Computed values

Crystal	Case	Method	Remark	Result
RP Sr5Ti4O13	(001) film at -2% biaxial strain, space group Ccce, the ideal Ruddlesden-Popper cell's axes a ≤ b, single domain at 0 K and fixed strain	DFT-LDA	the same calculation in r2SCAN+rVV10 missed its lab check	orientationally averaged static dielectric constant 73.8; through-thickness static relative permittivity 61.9; total (electronic + ionic) dielectric constant along a 79.8; static ε_r along b 79.8; static permittivity ε_c 61.9
m-HfO2(-111) fluorinated to 18.3 F atoms/nm²	one impact of a neutral 5 eV F atom, incident along the normal, on a line that passes 1.14 Å from F 1.0 Å above the top and 1.30 Å from Hf 0.5 Å below the top, slab at 0 K, at the moment of the greatest force on the projectile	r2SCAN molecular dynamics	one trajectory, not a mean	force on the bombarding species 6.8 eV/Å; projectile–F nearest-neighbor distance 1.58 Å; height of the topmost host atom minus that of the projectile -1.84 Å
gas-phase DEA reaction MoI5 + e⁻ → MoI4⁻ + I	-	r2SCAN-D4//ωB97X-D3(BJ)	not checked against measurements	thermodynamic threshold energy at 0 K -2.09 eV
C substituting for Si at the (110) twin boundary in MnP-type NiSi	substituting on the most open Si site, one solute atom per 0.68 nm²	r2SCAN meta-GGA	not checked against measurements	solute binding energy relative to a substitutional site in bulk NiSi, negative if bound 0.18 eV
β-Si3N4(0001) with surface densities of 6.0 nm⁻² for NH2 and 6.0 nm⁻² for NH	band of the antisymmetric N-H stretch of weakly hydrogen-bonded NH2 bonded to Si (2 modes per cell) at the reacting site before the step N-H* + SiMe2(NMe2)2 → N-SiMe2(NMe2)* + HNMe2, 1.5 nm² per periodic cell	DFT (PBEsol)	-	d_avg of the bonds involved in the stretching mode 1.023 Å
formerly bare MgO(100) after exchanging 5.7 O per nm² for F at 2 F per O	removal of one surface atom as MgF2(g), 1.41 nm² slab cell	RPBE//r2SCAN+rVV10	not checked against measurements; a rebuilt layer, which a real surface needn't reach; an upper bound	energy cost of removal at the easiest site found, with any ligands abstracted from the surface 4.00 eV
W adatom on free-standing monolayer 2H-WTe2	-	HSE06 hybrid DFT	the same atoms are lower as another defect; may be a broken-symmetry spin state; such sites, shapes and spins missed their lab check	total spin moment, charge state -1 5 Bohr magnetons
solid Zn2(S2CNEt2)2(Et)2	molecular crystal, space group P21/c, 2 formula units per primitive cell	rev-vdW-DF2	-	density ρ 1.546 g cm⁻³; lattice repeat distance along the unique axis 9.670 Å; lowest non-acoustic phonon frequency at the Gamma point 18 cm⁻¹